{"compound": "SrAg2SnSe2S2", "space_group": "C2", "system": "at 300 K", "method": "r2SCAN+rVV10", "frequency ω at which the normalized cumulative κL reaches 50% [cm-1]": 27, "frequency ω at which the normalized cumulative κL reaches 90% [cm-1]": 105}
{"compound": "MgP6N12H4", "space_group": "Cmce", "method": "DFT-r2SCAN", "lattice vibrational free energy at 50 K [meV atom⁻¹]": 150, "lattice vibrational free energy at 100 K [meV atom⁻¹]": 149, "lattice vibrational free energy at 200 K [meV atom⁻¹]": 146, "lattice vibrational free energy at 298 K [meV atom⁻¹]": 138, "lattice vibrational free energy at 600 K [meV atom⁻¹]": 92, "lattice vibrational free energy at 1000 K [meV atom⁻¹]": -15}